DFT results

rubidium lead trichloride (RbPbCl$_3$) in R-3 | r2SCAN shifted to the HSE06 gap + spin-orbit coupling | direct absorption edge (α = 1 μm⁻¹): 4.35 eV | calculated E$_{onset}$ − E$_g$: 0.32 eV | direct absorption edge (α = 10 μm⁻¹): 4.51 eV | absorption coefficient at 589 nm from direct transitions: 0.00 per μm | η$_{max}$ of an ideal 0.5 μm thick solar cell (direct transitions only): 0.0 %